With PBEsol, we obtain for trigonal ScAgS2 (P-3m1, No. 164) (remark: without LO-TO splitting) a maximum zone-center phonon frequency (no LO-TO splitting) of 318 cm⁻¹.

With SevenNet-0 (machine-learned potential), we obtain for orthorhombic Fe2BiSbO8 (Immm, No. 71) (uniaxial strain ε = +1.6% along [100]) (remark: without LO-TO splitting) a maximum zone-center phonon frequency (no LO-TO splitting) of 648 cm⁻¹.